First-principles data

Compound & Space group & Case & Method & Remark & Substitution energy E_sub [eV] \\
\hline
hexagonal WSi2 & No. 180 & Ir_W, 1 out of 9 & r²SCAN & - & 1.66 \\
Rb2LaBiSe4 & P2/m & Zn substituting for Bi, 1 in 4 & r2SCAN+D3(BJ)-ATM & doubtful: it includes the strain energy of another functional's geometry & 1.54 \\
Zr3AlC & No. 63 & Hf_Zr (15-fold site), 1 out of 18 & PET-OMat-S (machine-learned potential) & - & 0.01 \\
Ge6SSe3Te2 & No. 156 & P_Te (site 2 of 2), 1 out of 6 & PET-OMAD-S (machine-learned potential) & doubtful: it relaxed to a cell whose proportions differ from the given one's by over 8% & 0.28 \\
YMnCrSi2 & I-4m2 & Lu substituting for Y, 1 in 5 & HSE & - & 0.38 \\
W3Ga & No. 223 & Al_Ga, 1 out of 8 & SevenNet-0 (machine-learned potential) & - & -0.50 \\
Ni5InTe & No. 123 & I_Te, 1 out of 4 & GGA-PBEsol & - & 1.21 \\
L12 Ni3Sn & - & Ge_Sn, 1 out of 8 & rSCAN & doubtful: it includes the strain energy of another functional's geometry & -0.28 \\
Rb2ThSnS4 & P2/m & Cs substituting for Rb (site 2 of 2), 1 in 8 & HSE & - & 0.05 \\
KSnF3 & No. 11 & Na_K, 1 out of 6 & HSE & - & 0.40 \\
Fe2CoPt3Ni2 & No. 47 & Al_Fe, 1 out of 8 & SOGGA & doubtful: it includes the strain energy of another functional's geometry & -1.72 \\
LaRhP & I41md & C substituting for P, 1 in 10 & HSE & doubtful: it includes the strain energy of another functional's geometry & 3.48 \\
rock-salt CdS & Fm-3m & Ge substituting for Cd, 1 in 27 & GGA-PBEsol & doubtful & 0.10 \\
CsCaMnCl6 & C2 & O substituting for Cl (site 1 of 3), 1 in 18 & HSE & - & 1.21 \\
InCoSb & No. 216 & Ni_Co, 1 out of 8 & PET-OMat-S (machine-learned potential) & - & -0.47 \\
BaZnSn & No. 194 & Al_Zn, 1 out of 8 & r2SCAN+SOC & - & 0.20 \\
ordered InP0.5Sb0.5 & No. 156 & Si_P, 1 out of 9 & r²SCAN & - & 1.12 \\
B2 VRu & No. 221 & Sb_Ru, 1 out of 16 & SevenNet-0 (machine-learned potential) & - & 0.99 \\
La2Pt4AlSi3 & C222 & In substituting for Si (4-fold site), 1 in 9 & GGA-PBEsol & - & 0.93 \\
Pb7STe6 & No. 2 & Na_Pb (site 4 of 4), 1 out of 14 & r²SCAN & - & -0.52 \\
SrGe2 & Pnma & Ba substituting for Sr (9-fold site), 1 in 8 & PET-OMAD-S (machine-learned potential) & - & 0.11 \\
Li2Sb & No. 159 & Cd_Li (13-fold site), 1 out of 36 & r2SCAN+D3(BJ) & - & 0.95 \\
GaAl3Sb4 & Amm2 & As substituting for Sb (next to 4 Al), 1 in 16 & GGA-PBEsol & - & -0.51 \\
stannite Cu2CdSnS4 & I-42m & Pd substituting for Sn, 1 in 4 & GGA-PBEsol & - & 1.59 \\
Fe3Al2Si3 & No. 2 & Pd_Al (13-fold site), 1 out of 8 & r²SCAN & - & 1.45 \\
Nb2MoSi2 & No. 127 & W_Mo, 1 out of 6 & AM05 & doubtful: it includes the strain energy of another functional's geometry & 0.31 \\
WSTe & - & As substituting for Te in a sheet, 1 in 12 & HSE & doubtful: it includes the strain energy of another functional's geometry & 0.94 \\
ZnCN2 & I-42d & Cd substituting for Zn, 1 in 12 & GGA-PBEsol & - & 0.79 \\
InAl7P4As4 & No. 6 & Si_P (site 2 of 4), 1 out of 16 & r2SCAN+D3(BJ)+SOC & doubtful: it includes the strain energy of another functional's geometry & 2.83 \\
2H-TaS2 & No. 194 & Si_S, 1 out of 16 & HSE & doubtful: it includes the strain energy of another functional's geometry & 3.46 \\
NiAs-type SnCu & No. 194 & substitutional vanadium impurity at the Sn site, 1 out of 16 & r2SCAN+D3(BJ)-ATM & - & 1.40 \\
CuTa2O6 & Imm2 & Nb substituting for Ta, 1 in 8 & GGA-PBEsol & - & 0.66 \\